Computed values

Q: What does ωB97M-V//ωB97X-D3(BJ) give for the gas-phase oxidative addition Ru(tmm)(CO)2 + CH3CH2I → Ru(C2H5)(tmm)I(CO)2 (tmm: trimethylenemethane)?
A: The Eckart tunnelling correction κ for the highest-energy TS at 100 °C is 1.1, the Eckart tunnelling correction κ for the highest-energy TS at 200 °C is 1.1, the Eckart tunnelling correction κ for the highest-energy TS at 300 °C is 1 and the Eckart tunnelling correction κ for the highest-energy TS at 400 °C is 1.

Q: What does ωB97M-V//ωB97X-D3(BJ) (ωB97X-V for some structures) give for the gas-phase reaction MoOF4 + Si(OH)(OSiH3)3 → Mo(OSi(OSiH3)3)(OH)F4 (second reactant: a molecular model of a lone silanol; surface modeled: silica)?
A: The Eckart tunnelling correction κ for the highest-energy TS at 100 °C is 3.8, the Eckart tunnelling correction κ for the highest-energy TS at 200 °C is 2.2, the Eckart tunnelling correction κ for the highest-energy TS at 300 °C is 1.7 and the Eckart tunnelling correction κ for the highest-energy TS at 400 °C is 1.5.

Q: What does ωB97M-V//ωB97X-D3(BJ) give for the gas-phase protolysis Mo(CH2CHCH2)Cp(CO)2 + HCOOH → Mo(HCOO)Cp(CO)2 + CH3CHCH2?
A: The Eckart tunnelling correction κ for the highest-energy TS at 100 °C is 1.1, the Eckart tunnelling correction κ for the highest-energy TS at 200 °C is 1.1, the Eckart tunnelling correction κ for the highest-energy TS at 300 °C is 1.1 and the Eckart tunnelling correction κ for the highest-energy TS at 400 °C is 1.

Q: What does ωB97M-V//ωB97X-D3(BJ) give for the ligand-exchange pathway from ReF6 + Si2H6 to ReHF5 + SiH3SiH2F in the gas phase?
A: The Eckart tunnelling correction κ for the highest-energy TS at 100 °C is 1, the Eckart tunnelling correction κ for the highest-energy TS at 200 °C is 1, the Eckart tunnelling correction κ for the highest-energy TS at 300 °C is 1 and the Eckart tunnelling correction κ for the highest-energy TS at 400 °C is 1.